DFT results

- TaMoS2Se2, nitrogen on the sulfur site (next to 2 Mo and 1 Ta) in a sheet, 1/12 substitution: DFT-HSE06 ΔE_sub 1.85 eV
- Sr2PtZn7 (C222, orthorhombic), aluminum on the zinc site (site 4 of 5), 1/21 substitution: MACE-MPA-0 (machine-learned potential) ΔE_sub -0.10 eV
- KS (P-62m), P substituting for S (site 1 of 2), 1 in 18: DFT-PBEsol ΔE_sub 1.92 eV
- Fe3Ga2 (R-3m), Hg substituting for Ga, 1 in 14: DFT-PBEsol ΔE_sub 1.59 eV
- SrAuSbSe3 (P21/m, monoclinic), yttrium on the strontium site, 1/4 substitution: OFR2 (remark: doubtful: it includes the strain energy of another functional's geometry) ΔE_sub -0.04 eV
- Nb6SnS8 (P-3, trigonal), iodine on the sulfur site (6-fold site), 1/16 substitution: MACE-MPA-0 (machine-learned potential) ΔE_sub 3.16 eV
- ScFeC2 (P4/nmm, tetragonal), molybdenum on the iron site, 1/8 substitution: DFT-PBEsol ΔE_sub 1.58 eV
- CoPtGe4 (R-3m, rhombohedral), nickel on the platinum site, 1/4 substitution: DFT-PBEsol ΔE_sub 0.47 eV